First-principles data

Crystal  Symmetry  Functional  Calculated Eg [eV]  experiment
AgZrO3  P21/c  r2SCAN meta-GGA  0.00  -
Hf₂FeCuO₆  P2₁/c, no. 14  r2SCAN+U  1.08  -
InCuTh₂  Fm-3m, no. 225  r2SCAN meta-GGA  0.00  -
TaScLuLiO₆  R3, no. 146  r2SCAN meta-GGA  4.87  -
CdTe  Pbca  HSE06+D3  1.76  CdTe (phase not stated): band gap = 1.5 eV (rounded value)
Fe₂Zn₃SiS₈  Pc, no. 7  HSE06 hybrid DFT  2.37  -
Li5AsO  Pna21  HSE06 hybrid DFT  2.53  -
In₄CaNa₁₅O₉F₁₁  Pm, no. 6  HSE06 hybrid DFT  1.52  -